First-principles data

tetragonal CmCdO2 (space group No. 123); TM; total magnetic moment per atom 1.74 μ_B/atom